Calculated properties

## monoclinic AuPO2 (No. 6)
rev-vdW-DF2 results
remark: without LO-TO splitting
highest Γ-point phonon frequency: 1037 cm^-1